Calculated properties

With r2SCAN, we obtain for the (100) surface of Pd5AlSi (space group P4/mmm) (ending in half a plane of Pd2Al over Pd3Si) a mean in-plane tensile surface stress of 1.1 N/m.
Calculations on the (10-11) face of Zr$_5$Al$_3$ (space group P6$_3$/mcm) (top layer Zr, then Al) with r2SCAN yield a mean in-plane tensile surface stress of 1.3 N/m.